Computed values

VSn [I4/mmm], (101) surface, 12.4 Å film | BEEF-vdW (remark: doubtful: it includes the strain energy of another functional's geometry) | E_surf: 1.4 J/m2
rhombohedral NaYTl2Cl6 [No. 148], (11-20) facet, 7.5 Å thick | PET-OMat-S (machine-learned potential) | E_surf: 0.2 J/m2
rhombohedral Ba2Au3 [No. 166], (10-11) facet, 12.2 Å thick | LDA (remark: doubtful: it includes the strain energy of another functional's geometry) | E_surf: 0.7 J/m2
MgSc2N [P63/mmc], (10-10) surface, 11.1 Å film | HSE06 (remark: doubtful: it includes the strain energy of another functional's geometry) | E_surf: 1.4 J/m2
rhombohedral Sc4Co2Cu [No. 166], (0001) facet, 14.1 Å thick | HISS (remark: doubtful: it includes the strain energy of another functional's geometry) | E_surf: 1.2 J/m2
tetragonal TaPt [No. 123], (101) facet, 9.2 Å thick | PBEsol | E_surf: 2.5 J/m2
Ti3Ir2NiIn2Al [Amm2], (010) surface, 19.0 Å film | HSE12 (remark: doubtful: it includes the strain energy of another functional's geometry) | E_surf: 2.1 J/m2
tetragonal CaCo2Si2N [No. 139], (100) facet, 5.5 Å thick | HSE06 (remark: doubtful: it includes the strain energy of another functional's geometry) | E_surf: 1.9 J/m2
monoclinic Hf2NiP [No. 11], (010) facet, 3.6 Å thick | PBEsol | E_surf: 2.4 J/m2
orthorhombic Hf2TaNbGe2 [No. 71], (001) facet, 7.3 Å thick | r2SCAN | E_surf: 1.8 J/m2
tetragonal WFe2Al [No. 123], (110) facet, 8.1 Å thick | HSE06 (remark: doubtful: it includes the strain energy of another functional's geometry) | E_surf: 2.7 J/m2
orthorhombic Rb2KOCl [No. 63], (110) facet, 11.8 Å thick | PBEsol | E_surf: 0.3 J/m2
orthorhombic TiNbMoCo [No. 44], (100) facet, 8.0 Å thick | r2SCAN (remark: doubtful: it includes the strain energy of another functional's geometry) | E_surf: 2.5 J/m2
tetragonal Zr4NbN4 [No. 87], (100) facet, 10.6 Å thick | vdW-DF3-opt1 (remark: doubtful: it includes the strain energy of another functional's geometry) | E_surf: 2.4 J/m2
tetragonal BaIr4In6 [No. 121], (100) facet, 10.5 Å thick | PET-MAD-S 1.6 (machine-learned potential) | E_surf: 1.5 J/m2
tetragonal YScIn2N4 [No. 119], (100) facet, 9.4 Å thick | r2SCAN | E_surf: 1.0 J/m2